DFT results

At the PBEsol level, Zn diffusion along the Σ13 (320)[001] symmetric tilt grain boundary in fcc Cu (remark: the same calculation in r2SCAN missed its lab check; may depend on the cell's width) shows a migration barrier of the Zn interstitial or interstitialcy (along [2-30]) of 1.48 eV.